{"compound": "ClF5", "space_group": "Cmc21", "method": "HSE06+D3", "remark": "doubtful: two programs disagree under rev-vdW-DF2", "a-axis length [Å]": 6.216, "unit cell dimension b [Å]": 7.282, "unit-cell edge length c [Å]": 7.648}
{"compound": "Hg2GeTe4", "space_group": "I-42m, tetragonal", "method": "r2SCAN meta-GGA", "mean atomic volume [Å³/atom]": 35.2}